With HSE06 on r2SCAN geometries, we obtain for an O atom (bonded to 2 In and 1 Ga; 3.11 Å from the defect) at an O vacancy (charge +2; the missing O was bonded to 2 In and 1 Zn; nearest metals Zn at 2.0 Å, In at 2.0 Å, In at 2.6 Å, Ga at 3.1 Å and Ga at 3.2 Å) in a-InGaZnO₄ (cooling rate 270 K/ps) (remark: such values missed their lab check; a learned potential made the glass) a quadrupole coupling C_Q of ¹⁷O of 5.19 MHz. With LAK on r2SCAN geometries, we obtain for an O atom (bonded to 2 In and 2 Zn; 2.93 Å from the defect) at an O vacancy holding one H (charge +1; as H on metal; the missing O was bonded to 3 In and 1 Zn; nearest metals Zn at 2.0 Å, In at 2.1 Å, In at 2.2 Å, In at 2.7 Å and Zn at 2.8 Å) in amorphous oxide of In and Zn in the atomic ratio 1:3 (remark: such values missed their lab check; a learned potential made the glass; the sign means little, as η is near 1) a quadrupole coupling C_Q of ¹⁷O of 3.03 MHz.